Simulation summary

Crystal, Symmetry, Theory, Remark, ΔH_mix from the R-3 end members Ge and Si [meV per atom]
ordered Si0.125Ge0.875, R3, MACE-MPA-0 (machine-learned potential), doubtful, 20.23